{"formula": "Sr2Ga3", "sg": "Cmcm", "case": "neutral missing Ga atom (site 2 of 3), supercell of 50 atoms, under strontium-rich conditions", "xc": "DFT (r2SCAN)", "formation energy [eV]": 0.77}
{"formula": "CaScSb", "sg": "I4/mmm", "case": "neutral Sb-on-Ca antisite, 30-atom cell, from the pure elements", "xc": "optB86b-vdW", "remark": "doubtful: it includes the strain energy of another functional's geometry", "formation energy [eV]": 1.22}
{"formula": "Au3Sb2", "sg": "P2_1/c", "case": "neutral Sb self-interstitial, supercell of 30 atoms, under antimony-rich conditions", "xc": "DFT-PBEsol", "remark": "doubtful: the cell, or its vacuum, may be too small for this result", "formation energy [eV]": 0.51}
{"formula": "Sn3GeO5", "sg": "P21", "case": "neutral O vacancy (site 4 of 5), 36-atom cell, from the pure elements", "xc": "vdW-DF2", "remark": "doubtful: it includes the strain energy of another functional's geometry", "formation energy [eV]": 3.15}
{"formula": "KMgAuSe2", "sg": "P2/c", "case": "neutral Mg-on-Au antisite, 30-atom cell, from the pure elements", "xc": "DFT (r2SCAN)", "remark": "doubtful", "formation energy [eV]": -0.49}
{"formula": "BiSb2Te4", "sg": "R-3m", "case": "neutral Sb-on-Te antisite (3-fold site), 28-atom cell, chemical potentials of the pure elements", "xc": "MS1", "remark": "doubtful: it includes the strain energy of another functional's geometry", "formation energy [eV]": 0.00}
{"formula": "SrMg7Al5", "sg": "Cm", "case": "neutral Al-on-Mg antisite (next to 4 Al, 9 Mg and 1 Sr), 26-atom cell, chemical potentials of the pure elements", "xc": "hybrid DFT (HSE06)", "remark": "doubtful: it includes the strain energy of another functional's geometry", "formation energy [eV]": 0.14}
{"formula": "SnGe2SiSe8", "sg": "P-4", "case": "neutral missing Si atom, 48-atom cell, chemical potentials of the pure elements", "xc": "PET-OMat-S (machine-learned potential)", "formation energy [eV]": 3.28}